Calculated properties

trigonal Cr2Zn [#164] by r2SCAN meta-GGA => cell volume per atom 13.5 Å³/atom
monoclinic TiSn3O5 [#14] by r2SCAN+rVV10 => cell volume per atom 15.9 Å³/atom
orthorhombic InSbO3 [#33] by r2SCAN+rVV10 => cell volume per atom 14.4 Å³/atom
monoclinic ZnZrTe3 [#7] by r2SCAN+rVV10 => cell volume per atom 31.0 Å³/atom
monoclinic Cu4TaO4 [#3] by r2SCAN meta-GGA => cell volume per atom 12.8 Å³/atom
orthorhombic Sc2S3 [#70] by r2SCAN+rVV10 => cell volume per atom 21.1 Å³/atom
monoclinic Ti11Mn8SnH8 [#12] by r2SCAN meta-GGA => cell volume per atom 11.8 Å³/atom
triclinic CsLaSn4S10 [#2] by r2SCAN+rVV10 => cell volume per atom 27.1 Å³/atom
triclinic CrMoO5 [#2] by r2SCAN+U => cell volume per atom 14.0 Å³/atom
BaZnTi2N4 [R3] by r2SCAN meta-GGA => cell volume per atom 16.7 Å³/atom
ScMoSbO6 [P21] by r2SCAN+rVV10 => cell volume per atom 11.5 Å³/atom
orthorhombic ScGeNbO6 [#61] by r2SCAN meta-GGA => cell volume per atom 10.4 Å³/atom
orthorhombic LiCdBi [#62] by r2SCAN+D4 => cell volume per atom 26.6 Å³/atom
tetragonal SrZrSi [#129] by r2SCAN meta-GGA => cell volume per atom 30.0 Å³/atom
orthorhombic VGaSi2 [#71] by r2SCAN meta-GGA => cell volume per atom 13.7 Å³/atom
YBiO [R-3m] by r2SCAN+rVV10 => cell volume per atom 23.6 Å³/atom